Computed values

Experimentally, YVO4 (I41/amd) has a bulk modulus of 138 GPa. Calculations on wakefieldite (yttrium orthovanadate) with r2SCAN yield a B<sub>0</sub> of 141 GPa.
Calculations on tetragonal In<sub>4</sub>GaP<sub>5</sub> [#82] with PBEsol yield a B<sub>0</sub> of 70 GPa.
With MACE-MPA-0 (machine-learned potential), we obtain for hexagonal Fe<sub>6</sub>SiGe<sub>2</sub> [#189] a B<sub>0</sub> of 161 GPa.
With HSE06, we obtain for tetragonal LaPtGe<sub>2</sub>As [#107] a B<sub>0</sub> of 104 GPa.
Calculations on monoclinic SrRuCdH<sub>6</sub> [#8] with PET-OMAD-S+D3(BJ) (machine-learned potential) yield a B<sub>0</sub> of 55 GPa.
Calculations on tetragonal BaMg<sub>2</sub>Sb<sub>2</sub> [#139] with r2SCAN yield a B<sub>0</sub> of 37 GPa.
With MACE-MPA-0 (machine-learned potential), we obtain for tetragonal Cr<sub>3</sub>MnSn<sub>2</sub> [#99] a B<sub>0</sub> of 74 GPa.
Calculations on tetragonal Mg<sub>3</sub>ZrRh<sub>4</sub> [#123] with PBEsol yield a B<sub>0</sub> of 143 GPa.
Calculations on tetragonal ScZrTi<sub>2</sub>Sb<sub>2</sub> [#107] with PBEsol yield a B<sub>0</sub> of 113 GPa.
Calculations on orthorhombic Cs<sub>4</sub>BiAsSb<sub>4</sub> [#42] with PET-MAD-S 1.6 (machine-learned potential) yield a B<sub>0</sub> of 9 GPa.
Calculations on monoclinic GaAl<sub>3</sub>PAs<sub>3</sub> [#6] with PBEsol yield a B<sub>0</sub> of 75 GPa.
With PET-MAD-S 1.6 (machine-learned potential), we obtain for hexagonal Hf<sub>4</sub>SeS [#187] a B<sub>0</sub> of 110 GPa.
With PBEsol, we obtain for trigonal MgCd<sub>3</sub>Zn<sub>2</sub>Se<sub>6</sub> [#156] a B<sub>0</sub> of 54 GPa.
Calculations on tetragonal CoPtNi<sub>2</sub> [#123] with HSE06 (remark: doubtful: it relaxed to a cell whose proportions differ from the given one's by over 8%) yield a B<sub>0</sub> of 165 GPa.
Calculations on cubic TiMnRhGe [#216] with HSEsol yield a B<sub>0</sub> of 244 GPa.
With PET-OMAD-S+D3(BJ) (machine-learned potential), we obtain for CsYCdBr6 [P312] (remark: doubtful: it relaxed to a cell whose proportions differ from the given one's by over 8%) a B<sub>0</sub> of 15 GPa.